Computed values

Formula  Functional  Remark  Hole barrier from the lower sheet into the upper [eV]
CdBr2/BiBrTe bilayer  r2SCAN+rVV10 with HSE06 band edges  this method failed a lab check: barrier for holes  1.99
WTeS on WTeSe  r2SCAN+rVV10 with HSE06 band edges  this method failed a lab check: barrier for holes  0.601